Computed values

According to MACE-MPA-0 (machine-learned potential), NbRu2Co3 in P3m1 has a Voigt–Reuss–Hill shear modulus of 73.02 GPa, a modulus of elasticity (Hill average) of 195.8 GPa, a second-order elastic constant C11 of 329.8 GPa, a second-order elastic constant C12 of 174.3 GPa, a second-order elastic constant C13 of 127.5 GPa and a second-order elastic constant C33 of 325.6 GPa. According to PET-MAD-S 1.6+D3(BJ) (machine-learned potential), Y5AlAs6 in P-6m2 has a Voigt–Reuss–Hill shear modulus of 15.99 GPa, a modulus of elasticity (Hill average) of 44.14 GPa, a second-order elastic constant C11 of 81.40 GPa, a second-order elastic constant C12 of 73.12 GPa, a second-order elastic constant C13 of 21.61 GPa and a second-order elastic constant C33 of 160.6 GPa. At the MACE-MPA-0 (machine-learned potential) level, Sc4YN5 in R-3m shows a Voigt–Reuss–Hill shear modulus of 150.1 GPa, a modulus of elasticity (Hill average) of 352.9 GPa, a second-order elastic constant C11 of 380.1 GPa, a second-order elastic constant C12 of 82.67 GPa, a second-order elastic constant C13 of 75.34 GPa and a second-order elastic constant C33 of 405.0 GPa. At the PBE level, stannous oxide in Fm-3m shows a Voigt–Reuss–Hill shear modulus of 23.96 GPa, a modulus of elasticity (Hill average) of 66.19 GPa, a second-order elastic constant C11 of 141.2 GPa, a second-order elastic constant C12 of 68.38 GPa, a second-order elastic constant C44 of 17.99 GPa and a VRH Poisson's ratio of 0.381.